At the r2SCAN meta-GGA level, SnGe2SiO8 (Cmmm) (+1.6% uniaxial strain along [010]) shows a calculated band gap of 2.6 eV.